Computed values

| compound | space group | case | theory | remark | result |
|---|---|---|---|---|---|
| interstitial H atom at the commensurate interface between the Si-terminated (111) surfaces of CoSi₂ and 3C-SiC | - | one solute per 1.10 nm² of interface, lattice-matched at 9:13 surface cells with a 13.9° twist, mismatch strain of 1.5% and 1.5% taken up by SiC | r²SCAN | not checked against measurements; an idealized interface, with no sites tried inside the SiC; includes a transfer of charge that parted faces wouldn't have | energy to move a solute from an interstitial site in bulk CoSi₂ to the SiC fracture surface (negative if bound) -2.45 eV |
| (1̄11) facet of monoclinic HfO₂ hydroxylated to 2.3 terminal and 2.3 bridging OH sites per nm² | - | band of the bend of OH bonded to two Hf (the lower in wavenumber of 2 such; 2 modes per cell) at the reacting site before the step O-H* + SiMe3(NMe2) → O-SiMe3* + HNMe2, slab model with a cell area of 1.3 nm² | rev-vdW-DF2 | such values missed their lab check in r2SCAN+rVV10 | intensity-weighted harmonic frequency ΣI_iω_i/ΣI_i 939 cm-1 |
| LuNiGa | Pnma | r2SCAN structure, axes b < a < c | r²SCAN with spin–orbit coupling + Boltzmann transport with a constant mean free path | the same calculation in r2SCAN missed its lab check; so anisotropic that a polycrystal's value can lie far from the mean | apparent carrier concentration from the magnitude of the mean Hall coefficient at 295 K 3.20 ×10²² cm⁻³; Hall mobility per nm of mean free path at 295 K 1.31 cm2/V·s |
| process LaCl₃(g) + e⁻ → LaCl₂(g) + Cl⁺(g) + 2e⁻ | - | - | B2GP-PLYP-D3(BJ)//ωB97X-D3(BJ) | not checked against measurements | minimum energy thermochemically required for the reaction at 0 K 18.12 eV |
| SiH₃SiH₂(a) → SiH₃(a) + SiH₂(a) on the (110) face of CsCl-prototype RuSi terminated by both Ru and Si | - | - | harmonic transition-state theory on r²SCAN+rVV10//rev-vdW-DF2 | the same calculation in rev-vdW-DF2 missed its lab check on barriers; a bond is so stretched that an adsorbate may be little more than its pieces | log10 k_fwd (s⁻¹) at 200 °C 3.2; log10 k_fwd (s⁻¹) at 300 °C 5.0; log10 k_fwd (s⁻¹) at 400 °C 6.3 |
| Al₂O₃ on In₃GaZn₂O₈ (both amorphous) | - | O atom (bonded to 3 Al at 1.74 to 2.02 Å; 4.8 Å from the defect's centre; 0.2 Å into the amorphous Al2O3 from the interface) at an O vacancy with added NH (charge 0; 1.1 Å into the amorphous In3GaZn2O8 from the interface) in a stack | HSE | one small model of the interface | ground-state intrinsic atomic orbital (IAO) charge on the oxygen atom -0.91 e |
| bare (100) face of TiN | - | reaction MoO2Cl2 → MoO2Cl* + Cl* at a full inhibitor layer of butylphosphonic acid (bound by BuPO3H2 → PC4H10O3* + ½ H2; 5.6 per nm²), less one molecule per cell,, 1.78 nm² slab cell, gas phase at 10 Pa | transition-state theory on optB88-vdW//r²SCAN+rVV10 | not checked against measurements; the adsorbed precursor is ionized, so this holds only at about one per cell; with estimated vibrations | log10 of the rate constant from the adsorbed state in s⁻¹ at 400 °C 2.4 |
| low-cristobalite SiO₂(101) carrying 4.9 single silanol (≡Si–OH) sites per nm² | - | etch step (*O)3SiF + CH3F(g) → (*O)2SiF2 + *OCH3 (CH3F breaking the Si-O back bond), lateral cell size: 1.63 nm² | transition-state theory on r²SCAN+rVV10 | this method missed its lab check on barriers | log10 of the reaction rate per free site in s⁻¹ from the gas phase at 1 Torr and 25 °C -36.8; log10 of the reaction rate per free site in s⁻¹ from the gas phase at 1 Torr and 250 °C -20.1; log10 of the reaction rate per free site in s⁻¹ from the gas phase at 1 Torr and 600 °C -11.0; log10(k/s⁻¹) for barrier crossing from the adsorbed state at 25 °C -33.7; log10(k/s⁻¹) for barrier crossing from the adsorbed state at 250 °C -14.3; log10(k/s⁻¹) for barrier crossing from the adsorbed state at 600 °C -3.8 |
| amorphous InGaZnO4 | - | O atom (bonded to 3 In and 1 Ga; 2.95 Å from the defect) at interstitial H (charge -1; as a hydroxyl; nearest metals Ga at 2.5 Å, Ga at 2.7 Å, In at 2.7 Å, Zn at 2.7 Å and Ga at 2.8 Å) | LAK on r²SCAN geometries | such values missed their lab check; a learned potential made the glass; it may ionize in a larger cell; metals trap two of the electrons, and in HSE06 such forms are almost never as stable as charge +1; includes a lasting rearrangement of the glass | C_Q(¹⁷O) 1.54 MHz |
| monolayer MoS₂ with an adsorbed Rh_6 cluster | - | prior to any reaction with the substrate | r²SCAN+rVV10 | this method missed its lab check; the program warned about an electronic state; the flat form isn't level | energy of the heaped or upright form less the flat-lying form -0.44 eV |
| amorphous AlOF | - | reaction Al* + 3 F* + 2 CH4(g) → Al vacancy + AlF(CH3)2(g) + 2 HF(g) at a top Al atom (originally bonded to 4 F and 2 O), for a reconstructed variant of the surface, lateral cell area 1.39 nm² | ωB97M-V//r²SCAN+rVV10 | r2SCAN+rVV10 missed its lab check on which materials etch; one site of one small amorphous model | overall reaction energy per atom removed 9.07 eV |
| interstitial O near the interface of amorphous HfO2 on amorphous InGaZnO4 | - | 0.5 Å into the amorphous HfO2 from interface 1, bonded to 1 O + 1 Zn at charge +2, bonded to 1 Hf + 1 In + 1 Zn at charge -2 | HSE | one site in one model; a metastable level; includes a wider rearrangement of the stack; the defect moves or rebonds away from this site; not converged with the cell's size; its depth differs with its charge; this method missed its lab check | (-1/-2) charge transition level above the a-InGaZnO₄ VBM 1.27 eV; CTL (-1/-2) depth below the a-InGaZnO₄ CBM 1.35 eV; (-1/-2) charge transition level above the a-HfO₂ VBM 1.00 eV; CTL (-1/-2) depth below the a-HfO₂ CBM 4.56 eV |
| gaseous SiF3(NH3)⁺ | - | singlet, cation of: amminetrifluorosilicon | ωB97X-D3(BJ) | - | Si Hirshfeld charge 0.78 e; net charge on each F atom from Hirshfeld population analysis -0.13 e; Hirshfeld partial charge of the ammonia ligand 0.60 e |
| Al₀.₂₅Ga₀.₇₅N capped with Si₃N₄ on its polar surfaces | - | N atom (bonded to 4 Ga at 1.94 to 1.96 Å; 5.9 Å into the Al0.25Ga0.75N from the interface at the N face (000-1) of Al0.25Ga0.75N) in a stack | HSE06 ΔSCF | atoms' shifts narrowly missed their lab check; one small model of the interface | ΔE_B(N 1s) referenced to the average line position inside the Al₀.₂₅Ga₀.₇₅N 0.10 eV |
| Ti interstitial in a-TiSi | - | initially placed in the largest voids and relaxed, averaged over sites | RPBE on r²SCAN geometries | the same calculation in r2SCAN missed its lab check; a learned potential made the glass; single hops understate the barrier to diffusion | lowest barrier for a single hop 1.25 eV; saddle-point solution energy of the lowest-barrier hop vs. bulk Ti 1.09 eV |
| the reaction CH2CCHCHCHCHCC* → CH2CCHCH* + CHCHCC* on Si-terminated PtSi(011) (axes b < a < c) | - | - | rev-vdW-DF2 | this method missed its lab check; a much lower path may exist | forward barrier E_a,fwd, referenced to the adsorbed reactant 2.01 eV |
| GeTe (germanium telluride) | R3m | polar rhombohedral structure, in tension along [0001], other stresses relaxed | GGA-PBEsol | the same calculation in r2SCAN missed its lab check; the functionals may not fail in the same way | theoretical tensile strength, taken at the first true-stress peak 3.16 GPa |
| Si (silicon) | - | carbon-sulfur pair (CSi–SSi), charge +1, C3v symmetry, atom: the defect's S, with 3 Si as neighbours | r²SCAN | - | Einstein frequency along the stiffest axis (all other atoms fixed) 285 cm-1; ν̃_E (intermediate-stiffness axis, all other atoms fixed) 283 cm-1; Einstein-oscillator wavenumber ν̃_E for one atom vibrating along its axis of smallest force constant in an otherwise rigid lattice 210 cm-1 |
| nonpolar Pbcn phase of HfO₂ with 6.25% cation-site La and 3.12% anion-site F substitution | - | unstressed, disorder represented by a single Hf₃₀La₂O₆₂F₂ quasirandom cell | r²SCAN | not checked against measurements | energy referenced to the polar Pca21 structure 15.7 meV per formula unit |
| neutral F atom interacting with a neutral Al atom in vacuum | - | lowest-energy state found, ratio of the interatomic potential to the unscreened nuclear repulsion | scalar-relativistic r²SCAN | not checked against measurements | screening function at r = 0.8 Å 0.0363; screening function at r = 0.9 Å 0.0222; screening function at r = 1 Å 0.0121; screening function at r = 1.1 Å 0.00515; screening function at r = 1.2 Å 0.000525; screening function at r = 1.3 Å -0.00252 |
| wz-GaN:Ca,Si with 8.33% Ca and 8.33% Si as percentages of all cation sites | - | σ = 0, monodomain, single SQS configuration, Ga₄₀Ca₄Si₄N₄₈ | r²SCAN | the same calculation in r2SCAN+rVV10 missed its lab check | piezoelectric tensor component d33 3.1 pm/V; piezoelectric tensor component d31 -1.5 pm/V; piezoelectric tensor component d15 -3.7 pm/V; d33,f with in-plane substrate clamping, along c 2.15 pm/V |
| HfN (hafnium nitride) | Fm3̄m | vacancy-mediated hafnium self-diffusion, native-atom diffusion, not impurity diffusion | optB86b-vdW on r²SCAN geometries | not checked against measurements; activation energies built on it missed their lab check | activation energy for migration in three dimensions 4.77 eV |
| removal of one hydrogen atom from an isolated InH₂Br molecule to leave InHBr | - | - | r²SCAN-D4//ωB97X-D3(BJ) | not checked against measurements | bond strength (BDE, 0 K) 2.77 eV |
| CoSi₂(111) (bare, Si-Co-Si termination) | - | surface Si atom (bonded to 3 Co and 2 Si, and to Cl and Ti of the adsorbate; 0.1 Å below the adsorbate-free surface's top heavy atom) beside reacted TiCl4 (split into Cl3Ti (on Co and Si) and Cl (on Co and Si)), adsorbed at an areal density of 0.91/nm² | r²SCAN+rVV10 | other products may be lower | shortest Si–Co bond length 2.21 Å; length of the longest silicon–cobalt bond 2.28 Å; d_min(Si–Si) 2.53 Å; d_max(Si–Si) 2.54 Å; length of the Si-Cl bond to the adsorbed species 2.22 Å; length of the Si-Ti bond to the adsorbed species 2.65 Å |
| Mo(110), with half a layer of O in threefold hollows (2×1) | - | one impact of a neutral 25 eV Ar atom, normal impact, in-plane distance from the aim point 0.72 Å for O (height 1.1 Å) and 0.97 Å for Mo (depth 0.1 Å), sample at 0 K, depths referenced to the topmost host atom, negative outward | r²SCAN molecular dynamics | one trajectory, not a mean | projectile depth after 1.2 fs -4.34 Å; projectile depth after 7.1 fs -3.69 Å; projectile depth after 13.1 fs -3.04 Å; projectile depth after 19.5 fs -2.40 Å; projectile depth after 29.1 fs -1.73 Å; projectile depth after 36.9 fs -1.48 Å |
| otherwise H-covered AlN(0001)-2×2 with N adatoms | - | reaction NH2* + H* → NH3(g) (recombinative desorption) at an adatom and the nearest rest atom (N-H and Al-NH2), 1.00 nm² cell | HSE06-D3(BJ)//r²SCAN+rVV10 | r2SCAN+rVV10 missed its lab check on barriers | E_a 2.10 eV; reverse barrier from the adsorbed products 0.20 eV; maximum rise in energy from any state to a later one on the full reaction and desorption profile 3.71 eV |
| surface step cyclo[CH(SiI₃)CHCHCHCH]* → (Cp)* + SiI₃* on the Si-terminated C54-TiSi₂(111) surface | - | - | rev-vdW-DF2 | not checked against measurements; the surface itself rearranges | reaction energy E_rxn, non-interacting separate adsorbates -0.97 eV |
| Sr-doped polar orthorhombic HfO₂ (Pca2₁) with Sr on 6.25% of cation sites and charge-compensating vacancies on 3.12% of O sites | - | film orientation (111), biaxial strain 0%, alloy model: one Hf₃₀Sr₂O₆₂ SQS, domain state: single, tensor axes: 1 = long axis, 3 = P direction from the fluorite reference | DFT-LDA | not checked against measurements | stiffness matrix element C11 384 GPa; stiffness matrix element C22 362 GPa; stiffness matrix element C33 364 GPa; stiffness matrix element C23 124 GPa; stiffness matrix element C13 128 GPa; stiffness matrix element C12 154 GPa |
| gaseous SnMe3(NH2) | - | name: amidotrimethyltin | binary-encounter-Bethe (BEB) theory on Hartree-Fock orbitals with an ωB97M-V threshold | not checked against measurements | total electron impact ionisation cross-section at 10 eV 0.184 Å²; total electron impact ionisation cross-section at 12 eV 0.771 Å²; total electron impact ionisation cross-section at 15 eV 2.11 Å²; total electron impact ionisation cross-section at 20 eV 5.78 Å²; total electron impact ionisation cross-section at 30 eV 10.8 Å²; total electron impact ionisation cross-section at 50 eV 14.8 Å² |
| amorphous Al₂O₃ film surface with an areal OH density of 7.2/nm² | - | reaction O-[C3H9Si]* + AlMe2(OiPr) → O-AlMe(OiPr)* + [C3H9Si]Me (AlMe2(OiPr) = isopropoxodimethylaluminium) at a full inhibitor layer of (dimethylamino)trimethylsilane (bound by SiMe3(NMe2) + H* → SiC3H9* + C2H7N; 2.7 per nm²), less one molecule per cell,, 1.11 nm² slab cell, gas phase at 10 Pa | transition-state theory on r²SCAN+rVV10 | not checked against measurements; a higher saddle may lie on the way; one patch of a glass that a learned potential made; the slab has a lower form; with estimated vibrations | log₁₀ of the Arrhenius prefactor for the surface reaction starting from the adsorbed state, in s⁻¹, at 250 °C 13.1; log10 of the rate constant from the adsorbed state in s⁻¹ at 250 °C -6.5 |
| Cu(111) (clean surface) | - | reaction Mo(cht)(CO)3 → C10H7MoO3* + H* (by C-H scission; Mo(cht)(CO)3 = tricarbonyl(cycloheptatriene)molybdenum), 0.88 nm² slab cell, gas phase at 10 Pa | transition-state theory on optB88-vdW//r²SCAN+rVV10 | r2SCAN+rVV10 missed its lab check on sticking probabilities; assumes that the H is carried off; crowded by its periodic images; the adsorbed molecule has a nearly broken bond | log10 of the site-normalized net reaction rate in s⁻¹ at 150 °C, with competing channels neglected 1.1; log10 of the site-normalized net reaction rate in s⁻¹ at 250 °C, with competing channels neglected 0.6; log10 of the site-normalized net reaction rate in s⁻¹ at 350 °C, with competing channels neglected 0.4; log10 of the site-normalized net reaction rate in s⁻¹ at 450 °C, with competing channels neglected 0.2 |
| CH3CH(CH3)CH3 adsorbed on Ru(10-11) | - | - | RPBE//rev-vdW-DF2 | the same calculation in rev-vdW-DF2 missed its lab check | binding energy to the surface (negative if bound) 0.23 eV; formation energy with CH₄(g) and H₂(g) as reference states 2.60 eV |